Calculated properties

one H2 molecule on free-standing graphene with a divacancy, bound by physisorption
functional: r²SCAN+rVV10
remark: the molecule can also react with the sheet
COM distance from the sheet midplane: 2.77 Å
lateral dist. from CoM to defect center: 0.04 Å
acute angle between the molecule's axis and the sheet's normal: 82 degrees
sum of the net atomic Bader charges in the molecule: 0.00 e
minimum H(molecule)–C(membrane) separation: 3.06 Å
H-H bond length in the molecule: 0.744 Å

single Cl2 molecule on a free-standing nanoporous h-BN monolayer (one N and its three nearest neighbours removed, 6 pore-edge atoms substituted by O), saddle-point configuration for penetration
functional: r²SCAN+rVV10
COM distance from the sheet midplane: 0.91 Å
lateral dist. from CoM to defect center: 0.45 Å
acute angle between the molecule's axis and the sheet's normal: 24 degrees
sum of the net atomic Bader charges in the molecule: 0.01 e
minimum Cl(molecule)–O(membrane) separation: 2.65 Å
Cl-Cl bond length in the molecule: 1.961 Å